HSE06+D3(BJ)//r2SCAN+rVV10 predicts that 2-atom titanium cluster on an unsupported MoS<sub>2</sub> monolayer with one out of 16 upper-layer S atoms missing (putative global minimum, unreacted with the surface) (remark: the same calculation in r2SCAN+rVV10 missed its lab check; rests on an intact structure that is metastable against reacting with the surface; the flat form isn't level) has a cluster binding energy per atom with respect to atoms in vacuum (> 0 if bound) of 4.27 eV.

r2SCAN+rVV10 gives the reaction Si-O + NH3 → Si-NH2 + H-O of one molecule with one Si-O bond in organosilicate glass (SiCOH) with CH2 as a quarter of its bridges (modelled as Si32C16O48H32) (at one 1.62 Å bond picked as typical, with the attacked Si bonded to 4 O, and the leaving O to 2 Si at an angle of 136° to the bond) (remark: barely checked against measurements; the glass is a bond-switching model; probably about 0.2 eV too low, to judge by coupled cluster on molecules) a relative TS energy ΔE<sub>TS</sub> (w.r.t. the gas-phase reactant and guest-free glass) of 2.05 eV and an activation energy E<sub>a</sub> from the lowest-energy pre-reaction state at the bond of 2.22 eV.

r2SCAN predicts that C-doped InP (F-43m, 6.25% of P sites substituted, 1.2×10²¹ cm⁻³) (ordered doping with neutral centers, lattice parameters constrained to undoped r2SCAN+rVV10 values, excluding spin-orbit coupling) (remark: the same calculation in HSE06 missed its lab check) has a theoretical ΔE<sub>g</sub> on doping (host-like band edges) of -0.197 eV.

B3LYP-D4/C-PCM with no outer waters gives aqueous [Cu(C2O4)(OH)]²⁻ (linear, singlet, ligand bound by 1 carboxyl O; ligand, in any protonation state: oxalate) a distance from the Cu center to the coordinated carboxyl oxygen of 1.886 Å and a Cu–OH bond length of 1.846 Å.

DLPNO-CCSD(T)/CBS//B3LYP-D4 plus ωB97M-V/SMD solvation predicts that the aqueous cleavage of the Si-N bond of Si(OH)2-NH in the ring Si(OH)2NH(SiH2NH) (a cluster model of silicon nitride) by acid hydrolysis with H3O⁺ (3 further explicit waters, etchant at 1 mol/L, associative path) (remark: this method missed its lab check; in ωB97M-V/SMD it lies below a neighboring minimum, so is no barrier from that side) has a free-energy change from the separated reactants to the second transition state (Si–N bond scission accompanied by hydrogen transfer) at 25 °C of -27.4 kJ/mol.

HSE06 on r2SCAN geometries predicts that an O atom (bonded to 1 In, 1 Ga and 2 Zn; 3.27 Å from the defect) at an O vacancy holding one H (charge -1; as H on metal; the missing O was bonded to 1 In, 1 Ga and 2 Zn; nearest metals Zn at 1.9 Å, Zn at 2.1 Å, In at 2.7 Å, Ga at 2.7 Å and Zn at 3.1 Å) in glassy InGaZnO<sub>4</sub> (remark: such values missed their lab check; a learned potential made the glass; metals trap two of the electrons, and in HSE06 such forms are almost never as stable as charge +1) has a C_Q(¹⁷O) of 2.18 MHz.

DD-PBE0 on HSE06 geometries gives O on C's site next to a vacancy of C in 4H-SiC in P63mc (4H polytype, charge -1, spin 1/2, on the hexagonal site of C and the quasi-cubic site of C, about Cs symmetry, nucleus: Si with 2 C at 2.19 to 2.20 Å and 3 Si at 2.30 to 2.42 Å, with the most spin) a net spin within the atom's Voronoi cell of 0.155 electrons.

PBEsol gives a random distribution of Fe on the Si sublattice of FeSi<sub>2</sub> in P4/mmm (9% Si-site defects, equivalent to 6.2 in every 100 lattice sites, spins initialized ferromagnetically) a mean absolute local magnetic moment of 0.15 Bohr magnetons and a maximum absolute atomic magnetic moment of 2.20 Bohr magnetons.

RPBE//r2SCAN+rVV10 gives the reaction InCl3* + THF(g) → InCl3(THF)* at a top In atom (originally bonded to 5 O) on bare bixbyite-type In<sub>2</sub>O<sub>3</sub>(111) (1.78 nm² supercell) (remark: not checked against measurements; a state may be metastable; the last uptake includes an O atom's return to its site) an energy change on ligand uptake of -0.76 eV.

HSE06+rVV10 on r2SCAN+rVV10 geometries predicts that one Ti atom on free-standing monolayer h-BN with a single N vacancy (remark: the same calculation in r2SCAN+rVV10 missed its lab check) has a saddle-point energy for permeation relative to the free atom of -0.76 eV and a saddle-point energy for permeation through the sheet, relative to an adatom on the pristine sheet of -0.07 eV.

r2SCAN predicts that O segregated at the Σ3 (112)[1-10] symmetric tilt grain boundary in fcc Ir (solute concentration at the boundary of 1 atom/0.72 nm²) (remark: only its sign was checked against measurements) has a Rice-Wang ΔW<sub>sep</sub> per solute, no solute migration to a better surface site after cleavage (< 0 embrittling) of -2.91 eV and a change in ideal work of separation per area, solute remaining where cleavage leaves it of -0.64 J m⁻².

scalar-relativistic PBE0 predicts that a pair of neutral La and Hg atoms in vacuum (lowest-lying state found, central collision (b = 0), energy in the centre-of-mass frame) (remark: not checked against measurements) has a distance of closest approach at 1000 eV of 0.784 Å and a distance of closest approach at 3000 eV of 0.577 Å.

RPBE//rev-vdW-DF2 gives the decomposition of adsorbed SiH to H and Si adatoms over cobalt/silicon-terminated CoSi(100) a forward barrier E<sub>a</sub>,fwd, referenced to the adsorbed reactant of 0.02 eV.

r2SCAN+rVV10 gives SiH<sub>4</sub> adsorbed on β-Si<sub>3</sub>N<sub>4</sub>(0001) bearing 6.0 Si–H bonds and 6.0 NH groups per nm² (intact molecule, surface coverage 0.67 nm^-2) a closest nonbonded contact between adsorbate Si and surface H of 2.98 Å and a maximum change in Si–H bond length upon adsorption of 0.005 Å.

transition-state theory on rev-vdW-DF2//r2SCAN+rVV10 predicts that the reaction HfCp(NMe2)3 → C11H22HfN3* + H* (by C-H scission; HfCp(NMe2)3 = (cyclopentadienyl)tris(dimethylamido)hafnium) at a full inhibitor layer of acetylacetone (enol) (bound by Hacac → C5H7O2* + ½ H2; 2.5 per nm²) on Ru (0001), bare (lateral cell area 1.57 nm², under 10 Pa of gas) (remark: not checked against measurements; the inhibitors move aside, over an unknown barrier; with estimated vibrations) has a log10 of the forward rate constant from the adsorbed state (s⁻¹) at 250 °C of -3.5.

RPBE on r2SCAN geometries gives vacancy-mediated Cu diffusion in MoP in P-6m2 (replacing phosphorus, with a phosphorus-site vacancy as its partner) (remark: the same calculation in r2SCAN missed its lab check) an activation energy of diffusion at a fixed vacancy concentration of 1.80 eV.